CH₄ adsorbed on the (101̄1) facet of Ni₂Al₃ with Al as the terminating layer was studied in r2SCAN+rVV10//rev-vdW-DF2 (remark: the same calculation in rev-vdW-DF2 missed its lab check on binding energies), where its Gibbs adsorption energy within the harmonic approximation at 200 °C and 10 Pa equals 0.64 eV, its Gibbs adsorption energy within the harmonic approximation at 300 °C and 10 Pa equals 0.78 eV and its Gibbs adsorption energy within the harmonic approximation at 400 °C and 10 Pa equals 0.93 eV.
Within r2SCAN on HSE06 geometries, Ga(Zr)-Ta(Zr) in monoclinic zirconia (charge +1, spin 1/2, about C1 symmetry, nucleus: Zr with 7 O at 2.04 to 2.27 Å, 2.27 Å from the atom with the most spin) (remark: a lower, rearranged state exists; the isotropic part is numerically unsure by about 3 MHz; the isotropic part lacks core polarization; in a test radical the isotropic part was over 25% off the all-electron value) is found to have a ⁹¹Zr isotropic hyperfine coupling constant of 9.30 MHz.
C(O)-Sn(Ga) in monoclinic gallium oxide (charge 0, spin 1/2, on the Ga site with 6 O at a mean 2.00 Å and the O site with 3 Ga at a mean 1.87 Å, about Cs symmetry, nucleus: C with 2 Ga at 1.87 Å and 1 Sn at 2.01 Å, part of the defect and with the most spin) was studied in PBEsol on HSE06 geometries (remark: this charge is never the stable one), where its isotropic HFCC for ¹³C equals 72.9 MHz, its ¹³C anisotropic hyperfine parameter b (A∥ = a + 2b) equals 66.5 MHz and its net unpaired spin inside the atomic Voronoi polyhedron equals 0.769 electrons.
Within optB88-vdW//rev-vdW-DF2, the reaction Si2H6* + F* → SiH3SiH2* + HF* on Ir(211) precovered with 12.8 F per nm² (1.09 nm² cell) (remark: the same calculation in rev-vdW-DF2 missed its lab check on clean surfaces' barriers; the layer rearranges into a higher form than its reference, and a lower one may exist; an adsorbed state may be short-lived; an adsorbate has partly split; an earlier saddle may be higher; the top lies below the separated reactants or products) is found to have a reverse activation energy relative to the separately adsorbed products of 1.04 eV.
Within r2SCAN on HSE06 geometries, the Os(Si) defect in α-quartz silica (charge -1, spin 3/2, about C2 symmetry, nucleus: Si with 4 O at 1.60 to 1.63 Å, 3.01 Å from the atom with the most spin, mean of 2 alike) is found to have a net unpaired spin inside the atomic Voronoi polyhedron of 0.006 electrons.
Within binary-encounter-Bethe (BEB) theory on G0W0 levels//ωB97X-D3(BJ), gaseous AlH2(NH3) (name: amminedihydridoaluminium) (remark: not checked against measurements) is found to have a total ionisation cross section σ_ion for 8 eV electrons of 0.472 Å², a total ionisation cross section σ_ion for 10 eV electrons of 1.08 Å², a total ionisation cross section σ_ion for 12 eV electrons of 1.91 Å², a total ionisation cross section σ_ion for 15 eV electrons of 3.24 Å², a total ionisation cross section σ_ion for 20 eV electrons of 5.00 Å² and a total ionisation cross section σ_ion for 30 eV electrons of 7.09 Å².
An ordered monolayer of the carboxylic acid C13H10O2 (R-COOH → RCOO* + ½ H2, R = biphenyl-4-yl) on bare (111)-oriented silver surface (molecules packed at 3.47 per nm², 1 to a cell) was studied in optB88-vdW on rev-vdW-DF2 geometries (remark: this kind of calculation missed its lab check; such changes were mostly too negative; noisy by about 0.05 eV), where its ΔΦ equals -0.34 eV.
Within LAK on r2SCAN geometries, a Ga atom (bonded to 5 O; 3.12 Å from the defect) at interstitial H (charge +1; as a hydroxyl; nearest metals Ga at 2.4 Å, Ga at 2.4 Å, Zn at 2.6 Å, Zn at 2.7 Å and In at 2.8 Å) in amorphous In-Ga-Zn oxide (In:Ga:Zn = 1:2:1) (remark: such values missed their lab check; a learned potential made the glass; the sign means little, as η is near 1) is found to have a ⁷¹Ga C_Q of 9.1 MHz.
An O atom (bonded to 4 In; 2.86 Å from the defect) at an O vacancy (charge 0; the missing O was bonded to 3 In and 1 Ga; nearest metals In at 1.7 Å, Ga at 1.8 Å, In at 2.2 Å, In at 2.6 Å and Ga at 3.0 Å) in amorphous InGaO_x (In/Ga = 1/1) was studied in HSE06 on r2SCAN geometries (remark: such values missed their lab check; a learned potential made the glass), where its C_Q (e²qQ/h) of ¹⁷O equals -3.47 MHz.
An N atom (bonded to 5 Ti at 2.07 to 2.14 Å; in the electrode's outer plane) in a stack of amorphous Ta₂O₅ sandwiched between TiN(001) electrodes was studied in r2SCAN ΔSCF (remark: atoms' shifts narrowly missed their lab check; one small model of the interface), where its N 1s BE (vs. EF, calibrated to one measured line) equals 396.60 eV and its N 1s core-level shift relative to the mean binding energy inside the electrode equals -0.56 eV.
Within r2SCAN ΔSCF on HSE06+D3(BJ) geometries, an O atom (bonded to 3 Hf at 2.02 to 2.21 Å; 2.2 Å from the defect's centre; 4.1 Å into the amorphous HfO2 from the interface) at an O vacancy (charge +2; 3.1 Å into the amorphous HfO2 from the interface) in a stack of amorphous HfO2 on monolayer MoS2 (remark: atoms' shifts narrowly missed their lab check; one small model of the interface) is found to have an O 1s CLS vs. mean BE inside defect-free a-HfO₂ of 0.81 eV.
Lu₂Ni₂In (Cmmm, no. 65) (with b the longer of the a and b axes) was studied in LAK (remark: not checked against measurements), where its ρ₀λ product along a (constant mean free path approximation) equals 9.56 ×10⁻¹⁶ Ω m², its (ρ₀λ)_b, constant mean free path equals 29.3 ×10⁻¹⁶ Ω m², its product of bulk resistivity and electron mean free path for current along c, with constant mean free path equals 11.2 ×10⁻¹⁶ Ω m² and its orientation-averaged ρ₀λ figure of merit in the constant-mean-free-path approximation equals 13.1 ×10⁻¹⁶ Ω m².